tetragonal pentamolybdenum trisilicide (I4/mcm), W$_{5}$Si$_{3}$-type, uniaxial tension along [001], other stress components relaxed by DFT-r2SCAN (remark: past the first instability in r2SCAN) => ρv² of the slowest elastic wave at 10% elongation 39.0 GPa, ρv² of the slowest elastic wave at 12.5% elongation 18.5 GPa, ρv² of the slowest elastic wave at 15% elongation 20.1 GPa, ρv² of the slowest elastic wave at 17.5% elongation 9.8 GPa, ρv² of the slowest elastic wave at 27.5% elongation -119.4 GPa